Te<sub>4</sub>O<sub>9</sub> (space group R-3) was studied in r²SCAN+D4, where its E<sub>f</sub> equals -1.08 eV per atom.
InAu<sub>2</sub>Te<sub>6</sub> (space group P-31m) was studied in r2SCAN, where its atomic volume equals 27.6 A^3/atom.
Within HSE06 (on a learned potential's structures, which DFT didn't relax again where its forces were small, with any size correction from that potential's own relaxations, and in HSE06's lattice), V<sub>6</sub>Mg<sub>5</sub>Ca<sub>4</sub>O<sub>24</sub> (space group I4<sub>1</sub>22) (ion: Cu, by: interstitial, directions: 1) is found to have a HSE06 diffusion barrier for interstitial copper along the most favourable path of 2.23 eV.
a (100)-oriented CuPS surface (space group Pnma) was studied in r2SCAN, where its work function equals 4.39 eV.